free pair of neutral potassium and indium atoms, zero of energy at infinitely separated atoms, lowest electronic state obtained
functional: scalar-relativistic MP2
remark: not checked against measurements
interaction energy (0.7 Å apart): 572.4 eV
interaction energy (0.8 Å apart): 347.2 eV
interaction energy (0.9 Å apart): 221.5 eV
interaction energy (1 Å apart): 147.3 eV
interaction energy (1.1 Å apart): 100.6 eV
interaction energy (1.2 Å apart): 69.57 eV

free pair of neutral silicon and bromine atoms, zero of energy at infinitely separated atoms, lowest electronic state obtained
functional: scalar-relativistic Hartree-Fock
remark: not checked against measurements
interaction energy (1.8 Å apart): 0.011 eV
interaction energy (2 Å apart): -2.001 eV

free pair of neutral argon and cadmium atoms, zero of energy at infinitely separated atoms, lowest electronic state obtained
functional: scalar-relativistic LDA
remark: not checked against measurements
interaction energy (0.7 Å apart): 538.1 eV
interaction energy (0.8 Å apart): 321.2 eV
interaction energy (0.9 Å apart): 199.5 eV
interaction energy (1 Å apart): 129.2 eV
interaction energy (1.1 Å apart): 86.35 eV
interaction energy (1.2 Å apart): 58.71 eV

free pair of neutral palladium and lead atoms, zero of energy at infinitely separated atoms, lowest electronic state obtained
functional: scalar-relativistic Hartree-Fock
remark: not checked against measurements
interaction energy (0.9 Å apart): 504.3 eV
interaction energy (1 Å apart): 322.5 eV
interaction energy (1.1 Å apart): 209.8 eV

free pair of neutral neon and rubidium atoms, zero of energy at infinitely separated atoms, lowest electronic state obtained
functional: scalar-relativistic LDA
remark: not checked against measurements
interaction energy (0.5 Å apart): 776.3 eV
interaction energy (0.6 Å apart): 455.6 eV
interaction energy (0.7 Å apart): 268.7 eV
interaction energy (0.8 Å apart): 161.0 eV
interaction energy (0.9 Å apart): 100.6 eV
interaction energy (1 Å apart): 65.85 eV

an isolated pair of neutral K and Pd atoms, lowest electronic state found, relative to the separate atoms
functional: scalar-relativistic ωB97M-V
remark: not checked against measurements
interaction energy (1.2 Å apart): 48.06 eV
interaction energy (1.3 Å apart): 30.85 eV
interaction energy (1.4 Å apart): 19.55 eV
interaction energy (1.5 Å apart): 12.18 eV
interaction energy (1.6 Å apart): 7.420 eV
interaction energy (1.8 Å apart): 2.489 eV

free pair of neutral strontium and palladium atoms, zero of energy at infinitely separated atoms, lowest electronic state obtained
functional: scalar-relativistic CCSD(T)
remark: not checked against measurements
interaction energy (0.45 Å apart): 3544.3 eV
interaction energy (0.5 Å apart): 2553.8 eV
interaction energy (0.6 Å apart): 1441.9 eV
interaction energy (0.8 Å apart): 527.2 eV
interaction energy (0.9 Å apart): 316.9 eV
interaction energy (1 Å apart): 192.3 eV

an isolated pair of neutral Ba and La atoms, lowest electronic state found, relative to the separate atoms
functional: scalar-relativistic CCSD(T)
remark: not checked against measurements
interaction energy (2.6 Å apart): 0.590 eV
interaction energy (2.8 Å apart): 0.028 eV

free pair of neutral sodium and iodine atoms, zero of energy at infinitely separated atoms, lowest electronic state obtained
functional: scalar-relativistic LDA
remark: not checked against measurements
interaction energy (1.8 Å apart): 2.365 eV
interaction energy (2 Å apart): -0.923 eV
interaction energy (2.2 Å apart): -2.593 eV

free pair of neutral scandium and lanthanum atoms, zero of energy at infinitely separated atoms, lowest electronic state obtained
functional: scalar-relativistic CCSD(T)
remark: not checked against measurements
interaction energy (2 Å apart): 1.667 eV
interaction energy (2.2 Å apart): -0.224 eV
interaction energy (2.4 Å apart): -0.707 eV

an isolated pair of neutral B and Ni atoms, lowest electronic state found, relative to the separate atoms
functional: scalar-relativistic LDA
remark: not checked against measurements
interaction energy (0.35 Å apart): 785.9 eV
interaction energy (0.4 Å apart): 560.8 eV
interaction energy (0.45 Å apart): 408.4 eV
interaction energy (0.5 Å apart): 298.7 eV
interaction energy (0.6 Å apart): 158.9 eV
interaction energy (0.7 Å apart): 83.89 eV

homonuclear pair of neutral germanium atoms in isolation, zero of energy at infinitely separated atoms, lowest electronic state obtained
functional: scalar-relativistic CCSD(T)
remark: not checked against measurements
interaction energy (1.3 Å apart): 24.42 eV
interaction energy (1.4 Å apart): 14.82 eV
interaction energy (1.5 Å apart): 8.513 eV
interaction energy (1.6 Å apart): 4.361 eV
interaction energy (1.8 Å apart): -0.039 eV
interaction energy (2 Å apart): -1.948 eV

an isolated pair of neutral N and O atoms, lowest electronic state found, relative to the separate atoms
functional: scalar-relativistic LDA
remark: not checked against measurements
interaction energy (0.6 Å apart): 66.03 eV
interaction energy (0.7 Å apart): 27.05 eV
interaction energy (0.8 Å apart): 7.298 eV
interaction energy (0.9 Å apart): -2.585 eV
interaction energy (1 Å apart): -6.999 eV

an isolated pair of neutral Sn and Hg atoms, lowest electronic state found, relative to the separate atoms
functional: scalar-relativistic PBE0
remark: not checked against measurements
interaction energy (1.5 Å apart): 39.46 eV
interaction energy (1.6 Å apart): 25.63 eV
interaction energy (1.8 Å apart): 10.60 eV
interaction energy (2 Å apart): 4.047 eV
interaction energy (2.2 Å apart): 1.212 eV
interaction energy (2.4 Å apart): 0.039 eV

free pair of neutral nickel and hafnium atoms, zero of energy at infinitely separated atoms, lowest electronic state obtained
functional: scalar-relativistic MP2
remark: not checked against measurements; lacks spin-orbit coupling, which matters here; less sure, as one determinant describes the pair poorly; far from CCSD(T), as second order isn't enough
interaction energy (1.5 Å apart): 3.750 eV
interaction energy (2 Å apart): -5.276 eV

an isolated pair of neutral Be and Se atoms, lowest electronic state found, relative to the separate atoms
functional: scalar-relativistic Hartree-Fock
remark: not checked against measurements
interaction energy (0.35 Å apart): 816.6 eV
interaction energy (0.4 Å apart): 598.4 eV
interaction energy (0.45 Å apart): 438.9 eV
interaction energy (0.5 Å apart): 323.2 eV
interaction energy (0.6 Å apart): 182.4 eV
interaction energy (0.7 Å apart): 109.8 eV

free pair of neutral oxygen and bismuth atoms, zero of energy at infinitely separated atoms, lowest electronic state obtained
functional: scalar-relativistic CCSD(T)
remark: not checked against measurements; lacks spin-orbit coupling, which matters here
interaction energy (1.5 Å apart): 2.324 eV
interaction energy (1.6 Å apart): -0.775 eV
interaction energy (1.8 Å apart): -3.283 eV

free pair of neutral zinc and cadmium atoms, zero of energy at infinitely separated atoms, lowest electronic state obtained
functional: scalar-relativistic PBE0
remark: not checked against measurements
interaction energy (0.35 Å apart): 6004.0 eV
interaction energy (0.4 Å apart): 4188.1 eV
interaction energy (0.45 Å apart): 3023.4 eV
interaction energy (0.5 Å apart): 2161.1 eV
interaction energy (0.6 Å apart): 1144.6 eV
interaction energy (0.7 Å apart): 660.3 eV

free pair of neutral boron and niobium atoms, zero of energy at infinitely separated atoms, lowest electronic state obtained
functional: scalar-relativistic r2SCAN
remark: not checked against measurements
interaction energy (0.4 Å apart): 856.6 eV
interaction energy (0.45 Å apart): 619.1 eV
interaction energy (0.5 Å apart): 458.6 eV
interaction energy (0.6 Å apart): 266.5 eV
interaction energy (0.7 Å apart): 160.4 eV
interaction energy (0.8 Å apart): 96.20 eV

free pair of neutral rubidium and iridium atoms, zero of energy at infinitely separated atoms, lowest electronic state obtained
functional: scalar-relativistic ωB97M-V
remark: not checked against measurements; lacks spin-orbit coupling, which matters here
interaction energy (1.1 Å apart): 142.7 eV
interaction energy (1.2 Å apart): 89.61 eV
interaction energy (1.3 Å apart): 56.37 eV
interaction energy (1.4 Å apart): 35.21 eV
interaction energy (1.5 Å apart): 21.63 eV
interaction energy (1.6 Å apart): 12.94 eV

free pair of neutral beryllium and fluorine atoms, zero of energy at infinitely separated atoms, lowest electronic state obtained
functional: scalar-relativistic r2SCAN
remark: not checked against measurements
interaction energy (0.05 Å apart): 7543.7 eV
interaction energy (0.07 Å apart): 4846.5 eV
interaction energy (0.1 Å apart): 2927.1 eV
interaction energy (0.125 Å apart): 2075.7 eV
interaction energy (0.15 Å apart): 1531.6 eV
interaction energy (0.2 Å apart): 899.4 eV

free pair of neutral lithium and chromium atoms, zero of energy at infinitely separated atoms, lowest electronic state obtained
functional: scalar-relativistic MP2
remark: not checked against measurements; less sure, as one determinant describes the pair poorly
interaction energy (1.4 Å apart): 4.391 eV
interaction energy (1.5 Å apart): 3.138 eV
interaction energy (1.6 Å apart): 2.202 eV
interaction energy (1.8 Å apart): 0.924 eV
interaction energy (2 Å apart): 0.158 eV
interaction energy (2.2 Å apart): -0.276 eV

an isolated pair of neutral Co and Ba atoms, lowest electronic state found, relative to the separate atoms
functional: scalar-relativistic Hartree-Fock
remark: not checked against measurements
interaction energy (0.3 Å apart): 9150.4 eV
interaction energy (0.35 Å apart): 6150.8 eV
interaction energy (0.4 Å apart): 4318.3 eV
interaction energy (0.45 Å apart): 3056.8 eV
interaction energy (0.5 Å apart): 2178.1 eV
interaction energy (0.6 Å apart): 1186.1 eV

an isolated pair of neutral Br and Bi atoms, lowest electronic state found, relative to the separate atoms
functional: scalar-relativistic r2SCAN
remark: not checked against measurements
interaction energy (0.35 Å apart): 9939.7 eV
interaction energy (0.4 Å apart): 6873.8 eV
interaction energy (0.45 Å apart): 4845.8 eV
interaction energy (0.5 Å apart): 3458.9 eV
interaction energy (0.6 Å apart): 1880.5 eV
interaction energy (0.7 Å apart): 1103.7 eV